Relaxed structures from a DFT study of an O vacancy near the interface of Al2O3 on Si(001)

They can include metastable forms and reference structures, such as a clean host or a free molecule. Learned potentials proposed many of the starting structures, and made any amorphous part.

A periodic cell (Al54H4O92Si104), relaxed in HSE06:
254
Lattice="10.8885 0 0 0 10.8885 0 0.0498 0.3116 31.9149" pbc="T T T"
O 1.422 4.217 0.119
O 4.026 7.097 0.135
Si 5.094 5.919 0.533
Si 6.013 10.435 0.532
Si 8.38 2.586 0.558
Si 0.234 5.295 0.569
Si 10.709 0.472 0.683
Si 2.549 3.175 0.742
Si 3.038 8.257 0.741
Si 7.736 8.768 0.678
Si 1.386 6.962 1.837
Si 6.878 1.347 1.859
Si 9.553 4.172 1.903
Si 6.792 6.972 1.854
Si 9.508 9.713 1.889
Si 1.422 1.551 2.008
Si 4.109 4.339 1.994
Si 4.31 9.681 2.022
Si 5.52 2.842 3.167
Si 8.193 5.596 3.183
Si 0.035 8.323 3.188
Si 2.842 0.154 3.261
Si 2.715 5.659 3.328
Si 8.218 0.143 3.359
Si 10.886 2.865 3.351
Si 5.541 8.269 3.389
Si 4.159 1.543 4.613
Si 6.853 4.22 4.563
Si 9.555 6.966 4.572
Si 1.418 9.674 4.572
Si 9.563 1.506 4.706
Si 1.384 4.254 4.659
Si 4.107 6.961 4.691
Si 6.886 9.647 4.713
Si 0.073 0.13 5.978
Si 5.494 0.162 5.996
Si 2.772 2.88 5.978
Si 8.19 2.896 5.997
Si 0.021 5.622 5.982
Si 5.492 5.564 5.964
Si 2.748 8.338 5.996
Si 8.247 8.29 6.024
Si 1.416 1.504 7.341
Si 4.133 4.23 7.336
Si 9.561 4.251 7.348
Si 6.849 6.926 7.344
Si 6.849 1.523 7.365
Si 1.397 6.97 7.352
Si 4.116 9.689 7.35
Si 9.609 9.672 7.351
Si 2.759 0.145 8.715
Si 8.238 0.149 8.695
Si 0.036 2.866 8.69
Si 5.477 2.886 8.706
Si 2.778 5.595 8.687
Si 8.21 5.594 8.72
Si 0.057 8.33 8.72
Si 5.486 8.31 8.69
Si 4.122 1.513 10.043
Si 1.406 4.233 10.033
Si 6.87 9.669 10.039
Si 9.575 1.509 10.089
Si 6.85 4.231 10.07
Si 4.138 6.944 10.069
Si 9.569 6.985 10.056
Si 1.399 9.68 10.097
Si 5.526 0.179 11.363
Si 2.744 2.85 11.389
Si 8.179 2.859 11.439
Si 0.048 5.615 11.368
Si 5.537 5.614 11.441
Si 2.764 8.295 11.421
Si 8.212 8.323 11.438
Si 0.032 0.143 11.475
Si 4.162 4.179 12.691
Si 9.543 4.293 12.704
Si 4.187 9.688 12.669
Si 1.404 1.522 12.812
Si 6.832 1.485 12.834
Si 1.383 6.934 12.78
Si 9.522 9.684 12.848
Si 6.905 6.966 12.852
Si 2.823 5.519 14.005
Si 10.839 2.942 14.055
Si 5.528 8.421 14.097
Si 2.86 10.993 14.055
Si 5.45 2.864 14.161
Si 8.277 5.572 14.221
Si 10.877 8.275 14.159
Si 8.151 0.148 14.269
Si 4.152 6.969 15.258
Si 1.438 4.193 15.356
Si 1.441 9.671 15.353
Si 9.495 1.658 15.517
Si 6.833 4.195 15.526
Si 4.101 1.475 15.551
Si 9.597 6.943 15.679
Si 6.767 9.684 15.706
Si 0.467 0.606 16.39
Si 2.155 2.285 16.555
Si 5.696 5.903 16.637
Si 2.67 8.135 16.606
Si 0.517 5.805 16.752
Si 7.947 2.726 17.038
Si 7.971 8.104 17.016
Si 5.594 0.431 17.081
O 1.566 7.019 17.139
O 6.852 6.911 17.275
O 6.961 1.382 17.5
H 0.158 0.316 17.819
H 4.921 5.35 17.764
O 3.583 8.713 17.792
O 2.176 2.353 18.218
O 0.438 5.041 18.201
O 8.507 8.759 18.384
O 8.267 3.343 18.471
O 5.196 0.371 18.718
Al 1.063 3.618 19.238
Al 1.605 0.848 19.273
O 1.48 10.027 19.273
Al 7.013 0.887 19.401
Al 3.72 8.26 19.447
O 8.769 0.605 19.597
O 2.498 4.661 19.598
O 5.418 7.605 19.605
O 0.337 2.045 19.672
Al 1.153 6.035 19.749
O 5.412 4.69 19.831
O 7.91 5.607 19.862
Al 8.63 9.634 19.922
Al 6.249 6.149 20.037
O 2.234 7.467 19.988
Al 7.616 3.77 20.142
O 10.681 7.191 20.092
O 6.57 2.287 20.317
Al 0.843 8.773 20.336
O 6.893 10.165 20.316
Al 4.443 0.2 20.402
O 2.898 1.044 20.486
Al 9.823 1.597 20.615
Al 3.899 4.417 20.579
O 0.278 4.657 20.569
Al 9.108 6.632 20.699
O 4.277 9.395 20.689
O 10.154 9.615 20.792
Al 6.014 8.707 20.967
O 8.059 8.104 21.071
O 9.058 3.125 21.153
O 4.129 3.023 21.628
O 6.103 6.609 21.784
O 5.212 0.723 21.923
O 10.606 0.918 22.025
O 3.403 5.485 22.008
Al 2.823 1.875 22.052
Al 5.844 2.491 22.067
O 6.929 4.045 22.055
Al 10.42 4.423 22.128
O 1.368 9.196 22.087
O 9.081 5.691 22.229
O 1.539 3.082 22.389
Al 10.638 10.023 22.499
O 6.21 9.121 22.74
Al 4.651 6.456 22.751
O 7.349 1.659 22.915
Al 8.181 8.448 22.871
Al 6.645 10.918 22.91
Al 8.317 3.107 22.967
Al 2.167 4.624 22.973
O 0.71 5.581 23.036
Al 7.218 5.565 23.092
O 9.969 8.295 23.153
O 2.174 0.838 23.304
O 3.984 7.954 23.273
O 8.328 10.213 23.256
O 10.065 3.153 23.423
Al 2.42 8.757 23.38
Al 0.432 1.796 23.484
Al 10.872 6.97 23.905
O 7.645 7.147 23.949
O 5.285 2.729 23.962
O 5.496 5.559 23.972
O 10.74 10.809 24.222
O 7.961 4.35 24.308
Al 4.966 9.15 24.322
O 2.982 4.149 24.442
O 1.415 7.848 24.516
O 5.708 10.804 24.501
Al 4.751 4.206 24.705
O 3.172 9.704 24.747
Al 9.133 10.475 24.825
Al 2.135 0.434 25.068
Al 5.086 1.42 25.085
O 1.057 2.043 25.262
O 10.266 6.139 25.34
O 3.45 1.541 25.647
Al 8.875 5.062 25.595
Al 7.425 7.675 25.627
O 5.718 8.283 25.722
O 8.566 9.041 25.7
Al 2.35 3.122 25.838
Al 1.955 8.456 26.122
O 8.546 0.582 26.196
O 1.421 10.237 26.425
O 4.52 4.347 26.464
O 7.763 6.133 26.464
O 5.888 2.011 26.558
O 1.828 4.813 26.647
O 9.865 4.232 26.819
Al 0.277 5.742 26.91
Al 3.403 5.833 26.938
Al 7.364 1.384 27.193
O 0.803 7.528 27.152
Al 8.284 9.807 27.351
Al 5.476 8.195 27.558
O 2.829 2.856 27.681
Al 4.768 2.912 27.67
O 7.33 8.334 27.727
Al 0.449 10.889 27.762
Al 9.685 3.004 28.023
O 9.975 9.751 27.951
O 7.978 2.657 28.19
Al 7.695 6.602 28.206
O 7.076 10.902 28.233
O 10.644 1.548 28.332
O 5.778 6.605 28.354
O 4.732 9.437 28.431
Al 10.68 8.16 28.478
O 9.469 6.931 28.579
Al 1.946 4.247 28.662
O 0.519 5.27 28.677
O 4.491 1.388 28.809
O 3.359 5.328 28.754
O 5.642 3.82 28.943
O 1.849 10.991 28.936
Al 2.761 1.589 28.952
Al 5.489 10.793 29.163
O 8.029 5.225 29.301
Al 5.005 5.431 29.397
Al 7.309 3.661 29.547
Al 9.865 5.429 29.647
O 9.938 3.531 29.701
O 1.692 2.78 29.805
O 0.62 8.649 29.851
Al 10.931 2.128 30.166
Al 1.451 9.993 30.381
O 5.732 10.927 30.878
O 0.459 0.498 31.041
O 5.492 5.557 31.033
O 7.55 3.179 31.168
O 10.323 6.031 31.2
H 8.198 8.707 31.207
O 2.625 9.627 31.537
H 3.371 2.834 31.566
O 9.801 2.007 31.901

A periodic cell (Al108H8O185Si208, charge +2), relaxed in HSE06:
509
Lattice="10.8885 10.8885 0 -10.8885 10.8885 0 0.0498 0.3116 31.9149" pbc="T T T"
O -6.835 7.102 0.102
O 4.04 7.148 0.1
O 1.456 15.143 0.074
Si -2.48 2.583 0.516
Si 0.221 5.368 0.509
Si -5.771 5.928 0.535
Si 5.152 6.018 0.525
Si -4.868 10.447 0.494
Si 6.023 10.476 0.536
Si 2.574 3.253 0.602
Si -2.523 13.517 0.567
Si 0.272 16.216 0.57
Si -0.168 0.445 0.656
Si -7.811 8.27 0.718
Si 3.052 8.306 0.714
Si -3.143 8.793 0.651
Si 7.752 8.818 0.662
Si -0.206 11.359 0.714
Si 2.567 14.09 0.727
Si -4.072 6.993 1.831
Si 1.403 6.999 1.801
Si -4.012 12.249 1.836
Si 6.903 12.271 1.847
Si 1.416 17.882 1.824
Si 1.44 1.612 1.904
Si -1.28 4.16 1.856
Si 4.107 4.405 1.918
Si 6.827 7.033 1.862
Si -1.403 9.727 1.907
Si 9.518 9.733 1.899
Si -1.314 15.092 1.89
Si -6.548 9.69 2.003
Si 4.317 9.713 2.014
Si 1.425 12.463 1.983
Si 4.116 15.253 1.994
Si -2.656 5.611 3.141
Si -5.382 13.76 3.119
Si 0.037 8.34 3.178
Si -8.026 11.088 3.197
Si 2.846 11.073 3.25
Si 5.535 13.757 3.158
Si -2.675 16.515 3.175
Si 0.055 19.23 3.182
Si 0.039 2.875 3.321
Si 2.722 5.687 3.297
Si 0.009 13.777 3.34
Si 2.727 16.573 3.327
Si -5.324 8.282 3.38
Si 5.548 8.306 3.387
Si -2.683 11.059 3.364
Si 8.23 11.061 3.356
Si -4.003 4.241 4.536
Si -9.45 9.719 4.533
Si -4.038 15.134 4.527
Si 1.404 4.274 4.636
Si -1.317 6.973 4.557
Si 1.43 9.693 4.555
Si -6.725 12.46 4.582
Si 4.172 12.454 4.601
Si -1.315 17.878 4.566
Si -1.298 1.528 4.687
Si -6.762 6.983 4.682
Si 4.116 6.985 4.673
Si -3.996 9.663 4.712
Si 6.897 9.678 4.709
Si -1.319 12.418 4.693
Si 1.393 15.164 4.65
Si -5.37 5.582 5.947
Si 5.501 5.583 5.948
Si 0.093 0.149 5.965
Si -2.675 2.918 5.98
Si 2.785 2.898 5.964
Si 0.037 5.635 5.969
Si -2.627 8.302 6.012
Si 8.259 8.312 6.013
Si -8.125 8.374 5.972
Si 2.757 8.358 5.986
Si 0.081 11.035 5.965
Si -5.394 11.075 5.98
Si 5.502 11.076 5.992
Si -2.7 13.809 5.975
Si 2.785 13.789 5.967
Si 0.032 16.53 5.977
Si 1.429 1.522 7.33
Si 4.145 4.248 7.322
Si -1.31 4.267 7.34
Si -4.023 6.942 7.334
Si 6.86 6.946 7.328
Si 1.41 6.984 7.34
Si -6.763 9.713 7.34
Si -1.266 9.685 7.338
Si 4.128 9.707 7.34
Si 9.624 9.691 7.338
Si -4.033 12.431 7.346
Si 1.428 12.407 7.325
Si 6.867 12.433 7.349
Si 4.153 15.136 7.319
Si -1.324 15.159 7.333
Si 1.412 17.886 7.331
Si 0.048 2.88 8.687
Si -2.664 5.609 8.713
Si 2.79 5.61 8.681
Si -5.391 8.327 8.679
Si 0.069 8.341 8.711
Si 5.497 8.327 8.682
Si 2.768 11.048 8.706
Si -8.121 11.05 8.71
Si -2.643 11.053 8.68
Si 8.25 11.055 8.687
Si -5.402 13.79 8.696
Si 0.044 13.77 8.675
Si 5.492 13.79 8.695
Si -2.67 16.501 8.71
Si 2.794 16.505 8.67
Si 0.069 19.234 8.71
Si 1.419 4.245 10.028
Si -1.307 6.996 10.048
Si -4.006 9.682 10.029
Si 6.883 9.684 10.033
Si -6.756 12.417 10.035
Si 4.138 12.413 10.031
Si 1.421 15.135 10.015
Si -1.308 17.887 10.046
Si -1.304 1.522 10.084
Si -4.027 4.244 10.059
Si -6.739 6.959 10.059
Si 4.15 6.96 10.06
Si -9.48 9.694 10.089
Si 1.413 9.691 10.085
Si -1.303 12.411 10.074
Si -4.03 15.135 10.057
Si -2.705 2.87 11.435
Si 2.757 2.861 11.39
Si -5.342 5.622 11.433
Si 0.058 5.625 11.364
Si -8.115 8.307 11.416
Si -2.664 8.332 11.434
Si 2.777 8.311 11.417
Si 8.223 8.333 11.435
Si -5.355 11.077 11.355
Si 5.533 11.077 11.364
Si 2.76 13.75 11.379
Si -2.7 13.762 11.426
Si -5.342 16.514 11.433
Si 0.061 16.513 11.358
Si 0.041 0.152 11.473
Si 0.043 11.04 11.461
Si -1.341 4.302 12.694
Si -6.696 9.702 12.663
Si 4.196 9.698 12.675
Si -6.713 15.082 12.688
Si 4.178 15.073 12.69
Si -1.335 15.19 12.69
Si 1.412 1.529 12.811
Si 1.396 6.946 12.771
Si -3.976 6.972 12.843
Si -1.35 9.694 12.836
Si 9.534 9.691 12.845
Si -4.049 12.388 12.819
Si 1.419 12.413 12.798
Si 6.835 12.387 12.836
Si 1.396 17.828 12.775
Si -3.974 17.861 12.845
Si -0.049 2.951 14.049
Si 2.833 5.53 14.001
Si -0.038 13.831 14.036
Si 2.837 16.408 14.004
Si -5.358 8.426 14.087
Si 5.534 8.42 14.101
Si -8.02 11.002 14.06
Si 2.867 11.003 14.066
Si -2.603 5.575 14.219
Si 0.003 8.284 14.154
Si -2.73 11.045 14.248
Si -5.425 13.768 14.16
Si 5.457 13.764 14.184
Si -2.597 16.465 14.216
Si -0.003 19.164 14.158
Si 8.157 11.043 14.265
Si 1.442 4.202 15.343
Si -6.719 6.967 15.256
Si 4.166 6.963 15.266
Si 1.45 15.066 15.343
Si -9.433 9.661 15.351
Si 1.46 9.662 15.361
Si -1.389 1.659 15.511
Si -6.785 12.39 15.55
Si -1.377 12.539 15.494
Si -4.029 15.087 15.524
Si 6.853 15.095 15.544
Si 4.099 12.374 15.577
Si -1.279 6.948 15.663
Si -4.11 9.693 15.68
Si 6.782 9.685 15.7
Si -1.279 17.828 15.678
Si -10.412 11.491 16.371
Si 0.46 11.471 16.396
Si 2.141 2.3 16.549
Si 5.711 5.894 16.643
Si 2.688 8.125 16.624
Si 2.128 13.161 16.566
Si 2.672 19 16.606
Si 0.523 5.81 16.748
Si -5.169 5.923 16.651
Si 0.523 16.664 16.744
Si -2.897 8.122 16.995
Si -5.273 11.336 17.046
Si -2.898 13.61 17.026
Si -2.911 18.989 17.019
O 1.574 7.017 17.149
Si 5.606 11.307 17.083
Si 7.965 13.604 17.052
O 1.572 17.877 17.136
O -4.026 6.944 17.299
O -4.033 17.804 17.274
O -3.892 12.267 17.49
O 6.969 12.264 17.511
H 0.167 0.339 17.812
H 4.952 5.328 17.776
O -7.324 8.683 17.811
O 3.59 8.688 17.825
H 0.143 11.219 17.836
H 4.94 16.261 17.777
O 2.068 2.367 18.214
O 0.433 5.048 18.197
O 2.058 13.217 18.24
O 0.452 15.888 18.191
O -2.337 8.797 18.345
O 8.493 8.738 18.407
O -2.59 3.293 18.501
O -2.552 14.195 18.471
O 5.225 11.228 18.73
O -5.689 11.28 18.675
Al 0.976 3.598 19.257
O -9.49 10.002 19.305
O 1.495 9.991 19.297
Al -9.335 11.709 19.252
Al 1.619 11.694 19.306
Al 1.006 14.437 19.296
Al -3.854 11.784 19.37
Al 7.018 11.752 19.398
Al -7.214 8.204 19.455
Al 3.708 8.226 19.478
O 8.767 11.447 19.618
O 2.397 4.619 19.707
O -5.524 7.519 19.674
O 5.408 7.566 19.657
O -2.111 11.496 19.657
O 2.443 15.477 19.678
Al 1.098 16.88 19.721
O 0.325 2.003 19.788
Al 1.112 6.024 19.765
O 5.424 15.533 19.834
O -2.956 5.548 19.894
Al -2.249 9.624 19.902
Al 8.603 9.602 19.942
O 0.386 12.834 19.908
O -5.622 15.569 19.855
O -3.044 16.426 19.879
O 2.225 7.435 20.033
O 2.182 18.308 19.982
Al -4.616 6.094 20.079
O -0.22 7.218 20.123
Al -3.191 14.584 20.139
Al -4.712 16.962 20.092
O -0.268 18.044 20.07
Al -3.244 3.718 20.164
O -4.003 10.159 20.243
Al -6.453 11.093 20.325
O 6.584 13.132 20.35
O -4.321 13.175 20.295
Al 0.786 19.609 20.338
Al 0.84 8.773 20.375
O 6.875 10.151 20.363
Al 4.491 11.051 20.426
O -8 11.918 20.426
O 0.13 4.668 20.528
O 2.951 11.909 20.48
O 0.162 15.524 20.527
O -6.631 9.403 20.618
Al 3.908 15.269 20.575
Al -1.093 1.515 20.689
Al 3.811 4.383 20.658
Al -1.772 6.597 20.726
O 4.267 9.366 20.724
Al -1.84 17.481 20.677
O -0.736 9.7 20.821
Al -1.045 12.332 20.799
Al -4.904 8.742 20.87
O -0.786 20.448 20.855
O -2.861 8.08 20.993
Al 5.998 8.681 20.988
O -2.895 18.942 21.087
O -1.831 3.065 21.204
O -1.822 13.921 21.212
O -6.79 13.858 21.671
O 4.165 13.9 21.658
O -4.704 6.483 21.834
O 6.047 6.518 21.849
O -5.688 11.579 21.871
O 5.207 11.579 21.983
Al -8.084 12.685 22.017
Al 2.865 12.756 22.029
O 3.438 16.364 21.991
Al -0.511 4.367 22.109
O 3.364 5.405 22.14
O 1.336 9.189 22.126
Al -5.06 13.344 22.05
Al 5.87 13.332 22.095
O -3.976 14.872 22.077
O 6.949 14.867 22.121
Al -0.527 15.342 22.107
O 1.321 19.953 22.099
O -0.412 0.828 22.167
O -1.875 16.555 22.222
O -1.813 5.661 22.28
O 1.563 14 22.314
O 1.519 3.028 22.378
O -0.414 11.731 22.396
O -4.691 9.072 22.647
Al -0.335 9.864 22.595
Al -0.271 20.794 22.563
Al 4.709 17.285 22.747
Al 4.607 6.406 22.839
Al -2.815 8.379 22.808
O 6.165 9.083 22.778
Al 8.147 8.368 22.881
Al -4.276 10.874 22.865
O -3.558 12.495 22.909
Al 2.181 15.536 22.93
Al -2.573 3.056 23.038
O 0.704 5.486 23.018
O -1.018 8.131 22.965
Al 6.654 10.864 22.978
O 7.372 12.48 22.961
Al -2.582 13.946 22.995
O 0.7 16.457 22.978
Al 2.144 4.524 23.085
Al -3.651 5.514 23.139
Al -3.733 16.379 23.095
O -6.891 7.895 23.201
O -8.817 11.65 23.225
O -0.969 19.071 23.188
O -2.601 10.134 23.269
O 2.115 11.82 23.311
Al 0.442 1.83 23.415
O -0.818 3.145 23.448
O 3.932 7.888 23.4
Al 2.393 8.744 23.427
O 8.312 10.1 23.384
Al 0.534 12.915 23.442
O -0.813 14.136 23.444
Al 2.388 19.459 23.352
Al -0.105 6.856 23.769
Al -0.019 17.785 23.924
O -3.274 7.137 23.982
O -5.644 13.547 24.016
O 5.32 13.581 24.001
O 5.493 16.42 24.034
O -3.322 17.966 23.951
O -5.452 16.379 24.063
Al -5.979 9.095 24.266
O -2.974 15.185 24.334
O -0.068 21.343 24.334
O -2.907 4.322 24.379
Al 4.887 9.171 24.355
O -5.216 10.723 24.437
O 2.985 15.014 24.391
O 1.244 7.884 24.459
O -0.278 10.085 24.509
O 1.461 18.548 24.543
O 2.907 3.934 24.565
O 3.166 9.867 24.604
O 5.737 10.766 24.584
O -7.811 9.561 24.702
Al 4.736 15.05 24.702
Al -6.186 15.011 24.787
Al 9.166 10.264 24.938
Al -1.963 10.464 24.884
Al -8.978 11.06 24.953
Al 2.225 11.423 25.065
Al -5.871 12.188 25.077
Al 5.138 12.289 25.134
O 0.928 1.853 25.22
O 1.066 13.005 25.215
O -0.641 6.173 25.302
O -0.656 16.971 25.345
O -7.538 12.105 25.52
Al -1.984 5.082 25.646
Al 7.261 7.567 25.581
Al -3.573 7.659 25.643
Al -2.033 15.899 25.589
Al 2.366 2.688 25.749
O -5.249 8.253 25.658
Al 0.616 8.987 25.684
O 3.496 12.508 25.718
O 5.596 8.234 25.809
O -2.52 9.095 25.846
O 8.416 8.886 25.865
Al 2.34 14.088 25.854
O -2.38 11.7 26.042
Al 2.022 19.259 26.133
O 8.594 11.336 26.252
O 1.262 10.504 26.402
O 2.053 5.658 26.492
O -3.134 6.149 26.494
O -9.499 10.098 26.484
O 4.454 15.157 26.482
O 1.868 15.781 26.541
O -3.18 16.979 26.486
O -5.12 12.801 26.579
O 5.936 12.846 26.619
O -6.308 15.177 26.554
O -0.925 4.29 26.842
O 3.465 18.291 26.785
Al 0.408 5.985 26.859
O -1.057 15.12 26.855
Al 0.296 16.586 26.903
O 0.359 7.85 27.031
Al -3.56 12.298 27.147
Al 3.412 16.563 27.095
O 0.83 18.334 27.123
Al 7.432 12.196 27.218
Al 3.469 5.459 27.36
Al -5.762 8.119 27.465
Al -2.802 9.691 27.53
Al 8.214 9.666 27.49
O -8.102 13.674 27.479
Al 5.372 8.172 27.639
Al -6.156 13.749 27.717
O 2.698 13.743 27.747
Al 4.72 13.699 27.672
O -3.823 8.291 27.796
Al -10.478 10.832 27.772
Al 0.325 10.97 27.823
Al -1.131 3.039 28.002
O 7.172 8.15 28.022
O -1.076 9.86 28.044
O -0.947 20.549 28.013
O 4.784 6.543 28.08
Al -1.28 13.914 28.067
Al -3.377 6.606 28.215
O -3.877 10.94 28.211
O 8.052 13.504 28.189
O -2.996 13.585 28.193
Al -2.922 17.468 28.158
O -0.307 1.497 28.345
O -5.311 6.482 28.259
O 7.048 10.831 28.265
O -6.261 9.476 28.383
O -0.327 12.484 28.415
O 4.666 9.436 28.484
Al -0.08 19.017 28.456
Al -0.405 8.247 28.578
O -1.262 17.76 28.552
O 0.478 5.568 28.72
O 0.542 16.047 28.674
O -1.682 7.105 28.763
O 4.404 12.226 28.791
O -9.072 11.031 28.911
O 1.746 10.954 28.946
O -6.483 12.33 28.869
Al -8.229 12.562 28.855
O 5.601 14.619 28.948
Al 1.921 15.028 28.889
O 3.313 16.11 28.865
Al 2.678 12.418 28.976
O -5.297 14.773 28.974
O 3.148 5.004 29.139
Al -5.498 10.803 29.14
O -2.932 5.174 29.219
Al 5.442 10.782 29.193
O -2.872 16.162 29.299
Al 4.983 16.232 29.445
Al 4.832 5.405 29.518
Al 7.281 14.488 29.492
Al -1.167 5.552 29.596
Al -3.631 14.603 29.564
O -0.784 3.62 29.658
Al 1.541 4.529 29.722
Al -0.971 16.28 29.686
O -1.013 14.436 29.753
O 0.783 19.493 29.798
O 1.615 2.716 29.869
O 0.544 8.613 29.905
O 1.641 13.569 29.934
Al -0.036 2.022 30.148
Al -0.055 12.995 30.244
Al -9.362 9.995 30.347
Al 1.38 9.968 30.401
O -5.163 10.925 30.841
O 5.722 10.984 30.884
O -10.467 11.292 31.019
O 5.537 16.429 31.042
O -5.278 16.631 30.983
O 0.378 11.339 31.065
O 7.613 14.053 31.103
O -0.644 6.054 31.175
H -2.652 8.736 31.188
H 8.211 8.748 31.191
O -3.365 14.138 31.185
O -0.524 16.961 31.193
H -7.449 13.838 31.442
O -8.205 9.665 31.526
O 2.627 9.653 31.493
O 1.532 4.668 31.642
H 3.421 13.778 31.555
O -1.08 1.974 31.826
O -1.109 12.907 31.905
